Calculated properties

Within PET-OMat-S+D3(BJ) (machine-learned potential), a two-dimensional (2D) nanosheet of ordered W0.5Mo0.5S2 in Pmmn (2 layers) is found to have a cleaving energy of 0.53 J m⁻².

Within SevenNet-0 (machine-learned potential), a (110)-oriented MnZn surface in Pm-3m (10.4 Å film) is found to have a surface energy of 1.14 J m⁻².

Within DFT-LDA, a (11-20)-oriented GaAlAsSb surface in R3m (6.2 Å film) is found to have an average distance from each atom to its closest neighbor of 2.479 Å, a film thickness measured between the outermost atomic centers of 4.840 Å and a shortest interatomic distance of 2.407 Å.

Germanium replacing silicon in ZrVCoSi2 in I-4m2 (10% Ge) was studied in GGA-PBEsol, where its lattice parameter along the a axis equals 3.726 Å, its unit cell dimension c equals 10.38 Å, its average bond length at the dopant site (5 nearest neighbors) equals 2.394 Å and its change in average atomic volume equals 0.614 %.

Within revPBE+D3(BJ), a (111)-oriented SrBi3 surface in Pm-3m (11.5 Å film) is found to have a density of states within about 0.2 eV of the Fermi energy of 0.672 states/eV per atom.

Within PET-MAD-S 1.6 (machine-learned potential), HgZnSeTe in P3m1 is found to have a V/N of 29.0 Å³ per atom.

Within GGA-PBE, Ti4CoIrNi2Si4 in Pm is found to have a mass per unit volume of 6.857 g/cm^3, an average distance from each atom to its closest neighbor of 2.416 Å, a lattice parameter along the a axis of 6.189 Å, a cell parameter along the b axis of 3.711 Å, a unit cell dimension c of 7.090 Å and an interaxial angle β in the conventional cell of 90.33 deg.

Within PET-OMat-S (machine-learned potential), MoRuSi in F-43m is found to have a V/N of 16.3 Å³ per atom.

Experimentally, MoTe2 (P63/mmc) has an ionisation energy of 4.9 eV ((0001) face, photoemission). A two-dimensional (2D) nanosheet of 2H-MoTe2 (1 layer) was studied in rev-vdW-DF2, where its VBM depth below vacuum equals 5.09 eV.

a (001)-oriented Ge surface (7.1 Å film, hydrogen-capped) was studied in DFT-LDA, where its electron affinity equals 3.48 eV.

Within GGA-PBEsol, a neutral H interstitial in TaTi3Si4 in Pmmm (32-atom cell) is found to have a density of states within about 0.4 eV of the Fermi energy of 0.558 states/eV per atom.

Within PBE+D3(BJ), Ag4AlGa3O4Se4 in R3m is found to have a V/N of 16.9 Å³ per atom.